First-principles data

We ran r2SCAN linear response, mean field on SrFe2Se4 (space group I4/m) (transition: Néel) and found that its mean-field Néel temperature T_N from linear-response theory is 1797 K. We ran PBE linear response, mean field on VCo₂Ga₅ (space group P4₂/m) (transition: Néel) and found that its mean-field Néel temperature T_N from linear-response theory is 348 K. When Pd₂ClF₃ (space group P1̄) is calculated with r2SCAN linear response, mean field, the mean-field Néel temperature T_N from linear-response theory is 435 K. When LiNbO3-type lead nickelate is calculated with r2SCAN linear response, mean field, the mean-field Néel temperature T_N from linear-response theory is 337 K. When BaFe2AsTe2 (space group Cmcm) is calculated with r2SCAN linear response, mean field, the mean-field Néel temperature T_N from linear-response theory is 1832 K. When CoF3 (space group C2/c) is calculated with r2SCAN linear response, the mean-field Néel temperature T_N from linear-response theory is 471 K. When LaAc₃Fe₄O₁₂ (space group R3̄c) is calculated with r2SCAN linear response, mean field, the mean-field Néel temperature T_N from linear-response theory is 946 K. When IrO2F2 (space group Cc) (transition: Néel) is calculated with r2SCAN linear response, the mean-field Néel temperature T_N from linear-response theory is 518 K, the paramagnetic Curie temperature θp from linear-response theory is -525 K, the linear-response magnon bandwidth W is 135 meV and the magnon velocity vm calculated by the linear-response method is 54.1 km/s. When RbReN₃Cl₅ (space group Immm) (transition: Néel) is calculated with r2SCAN linear response, the mean-field Néel temperature T_N from linear-response theory is 510 K, the paramagnetic Curie temperature θp from linear-response theory is -507 K, the linear-response magnon bandwidth W is 73 meV and the magnon velocity vm calculated by the linear-response method is 47.7 km/s. When PbFe₂Te₄ (space group C2/m) is calculated with r2SCAN linear response, mean field, the mean-field Néel temperature T_N from linear-response theory is 1437 K. We ran r2SCAN linear response, mean field on BaNi₂F₆ (space group Fm3̄m) and found that its mean-field Néel temperature T_N from linear-response theory is 413 K. When iron(III) antimonate (space group I4₁md) (transition: Néel) is calculated with r2SCAN linear response, the mean-field Néel temperature T_N from linear-response theory is 481 K, the paramagnetic Curie temperature θp from linear-response theory is -657 K and the linear-response magnon bandwidth W is 53 meV.